Calculated properties

Within HSE06 with spin-orbit coupling, Te<sub>4</sub>S<sub>5</sub> in C2 is found to have a HSE06 direct–fundamental gap difference including SOC of 0.21 eV and a HSE06 band gap reduction due to spin-orbit coupling of 0.03 eV.
Ca4Bi2O in I4/mmm was studied in HSE06 with spin-orbit coupling, where its HSE06 direct–fundamental gap difference including SOC equals 0.33 eV and its HSE06 band gap reduction due to spin-orbit coupling equals 0.56 eV.
Within HSE06 with spin-orbit coupling, InAlSi2Se4S2 in C2 is found to have a HSE06 direct–fundamental gap difference including SOC of 0.60 eV and a HSE06 band gap reduction due to spin-orbit coupling of 0.04 eV.
Cu<sub>2</sub>Ge<sub>3</sub>Te<sub>2</sub>I<sub>4</sub> in P-3m1 was studied in HSE06 with spin-orbit coupling, where its HSE06 direct–fundamental gap difference including SOC equals 0.00 eV and its HSE06 band gap reduction due to spin-orbit coupling equals 0.20 eV.
Y<sub>2</sub>Bi<sub>4</sub>O<sub>8</sub>Te in P4/mmm was studied in HSE06 with spin-orbit coupling, where its HSE06 direct–fundamental gap difference including SOC equals 0.68 eV and its HSE06 band gap reduction due to spin-orbit coupling equals 0.38 eV.
bismuth trisulfide in R-3m was studied in HSE06 with spin-orbit coupling, where its HSE06 direct–fundamental gap difference including SOC equals 0.00 eV and its HSE06 band gap reduction due to spin-orbit coupling equals 0.64 eV.
Within HSE06 with spin-orbit coupling, SrCd<sub>2</sub>Sb<sub>2</sub> in P-3m1 is found to have a HSE06 direct–fundamental gap difference including SOC of 0.05 eV and a HSE06 band gap reduction due to spin-orbit coupling of 0.25 eV.
Within HSE06 with spin-orbit coupling, SrLa<sub>2</sub>Pd<sub>3</sub>S<sub>4</sub> in I-42d is found to have a HSE06 direct–fundamental gap difference including SOC of 0.03 eV and a HSE06 band gap reduction due to spin-orbit coupling of 0.02 eV.
Within HSE06 with spin-orbit coupling, Li<sub>2</sub>In<sub>2</sub>TeSe<sub>3</sub> in Pm is found to have a HSE06 direct–fundamental gap difference including SOC of 0.13 eV and a HSE06 band gap reduction due to spin-orbit coupling of 0.15 eV.
PdHfS<sub>2</sub> in P3m1 was studied in HSE06 with spin-orbit coupling, where its HSE06 direct–fundamental gap difference including SOC equals 0.04 eV and its HSE06 band gap reduction due to spin-orbit coupling equals 0.06 eV.
NiHfS<sub>2</sub> in P3m1 was studied in HSE06 with spin-orbit coupling, where its HSE06 direct–fundamental gap difference including SOC equals 0.43 eV and its HSE06 band gap reduction due to spin-orbit coupling equals 0.01 eV.
Within HSE06 with spin-orbit coupling, Mg<sub>2</sub>In<sub>2</sub>SeS<sub>4</sub> in P-3m1 is found to have a HSE06 direct–fundamental gap difference including SOC of 0.00 eV and a HSE06 band gap reduction due to spin-orbit coupling of 0.14 eV.